N vacancy near the Si3N4/polar-GaN interfaces, 0.8 Å into the GaN from interface 2, the N face, (000-1), of GaN against Si3N4, at a site bonded to 3 Ga + 1 Si; HISS (remark: one site in one model; a metastable level in HSE06; the same calculation in HSE06 missed its lab check); thermodynamic charge-state transition energy (+1/0) from the valence band top of GaN 3.12 eV
O vacancy plus H close to the interface between SiO2 and the (1-100) face of GaN, 0.7 Å into the amorphous SiO2 from interface 1; TASK (remark: one site in one model; a metastable level in HSE06; the passivant doesn't stay bonded at the defect; its depth differs with its charge; the same calculation in HSE06 missed its lab check); thermodynamic charge-state transition energy (+3/+2) from the valence band top of GaN 0.55 eV
V_Al near the interface of coherently strained Al0.25Ga0.75N on GaN(0001), 3.5 Å into the Al0.25Ga0.75N from interface 2, the N face, (000-1), of GaN against Al0.25Ga0.75N, at a site bonded to 4 N; r2SCAN (remark: one site in one model; one charge is only metastable; the defect moves or rebonds away from this site; a broken-symmetry spin state; the same calculation in HSE06 missed its lab check); thermodynamic charge-state transition energy (+2/+1) from the valence band top of GaN -0.04 eV
an O vacancy near the interface of Al2SiO5 on GaN(0001), 4.0 Å into the amorphous Al2SiO5 from interface 1, the Ga face, (0001), of GaN against Al2SiO5, at a site bonded to 2 Al + 1 Si; TASK (remark: one site in one model; a nearby site is lower; a lower state of another sort isn't counted; includes a wider rearrangement of the stack; a lower structure may be missing; the same calculation in HSE06 missed its lab check); thermodynamic charge-state transition energy (+2/0) from the valence band top of GaN 2.34 eV
an Al vacancy near the interface of pseudomorphic Al0.5Ga0.5N on GaN(0001), 1.6 Å into the Al0.5Ga0.5N from interface 1, the Ga face, (0001), of GaN against Al0.5Ga0.5N, at a site bonded to 4 N; r2SCAN (remark: one site in one model; a metastable level in HSE06; the defect moves or rebonds away from this site; the same calculation in HSE06 missed its lab check); thermodynamic charge-state transition energy (+3/+2) from the valence band top of GaN 0.41 eV
O vacancy plus H close to the interface between HfO2 and the (0001) face of GaN, 0.8 Å into the amorphous HfO2 from interface 1, the Ga face, (0001), of GaN against HfO2; r2SCAN (remark: one site in one model; a metastable level in HSE06; the passivant doesn't stay bonded at the defect; includes a wider rearrangement of the stack; the same calculation in HSE06 missed its lab check); thermodynamic charge-state transition energy (+3/+2) from the valence band top of GaN 1.40 eV
O vacancy plus S close to the interface between Al2O3 and the (0001) face of GaN, 0.8 Å into the amorphous Al2O3 from interface 1, the Ga face, (0001), of GaN against Al2O3; TASK (remark: one site in one model; one charge is only metastable; includes a wider rearrangement of the stack; the same calculation in HSE06 missed its lab check); thermodynamic charge-state transition energy (+2/0) from the valence band top of GaN -0.12 eV